compound; symmetry; case; method; result
Ni6HfGe6; P6/mmm, hexagonal; +0.75% (0001) biaxial strain; r2SCAN+SOC; "density of electronic states g(E) within roughly 0.4 eV on either side of the Fermi level 0.548 states/eV per atom; energy relative to the unstrained structure 1.389 meV atom⁻¹; average in-plane normal stress (+ tensile, − compressive) 2.210 GPa"
Ba3PtO4; R-3c; -; r²SCAN; density of electronic states g(E) within roughly 0.4 eV on either side of the Fermi level 0.672 states/eV per atom